Simulation summary

compound, symmetry, theory, remark, result
Mg6Se5S, "C2/m, no. 12", r2SCAN+rVV10, no self-trapped carrier was found, self-trapping energy EST of a hole 0.00 eV
Cu6ZnGa3, "P2_1/m, no. 11", r²SCAN, -, enthalpy of formation -0.09 eV per atom
InSbTe3, Pnma, r2SCAN+rVV10, -, average volume per atom 34.9 Å³/atom
beta-Rb2C2O4, -, r2SCAN+rVV10, -, mass density 3.45 g/cm³; energy relative to competing phases 29 meV per atom; cohesive energy Ec 5.27 eV per atom
Tl2SeS, Fmmm, r2SCAN+rVV10, -, mass density 7.96 g/cm³; energy relative to competing phases 4 meV per atom; cohesive energy Ec 2.97 eV per atom
La2MgSi2, P4/mbm, r²SCAN, -, compression modulus 65 GPa
Y(SH)2Cl, "P2_1/m, no. 11", DD-RSH-CAM with spin-orbit coupling, -, theoretical electronic band gap 4.22 eV
ZnSnAsP, I212121, r²SCAN, -, enthalpy of formation -0.26 eV per atom